ωB97M-V//ωB97X-D3(BJ) gives bond cleavage in gaseous FeBr$_2$⁻ yielding FeBr⁻ and a neutral Br atom (remark: not checked against measurements) an E$_{diss}$ at 0 K of 4.57 eV.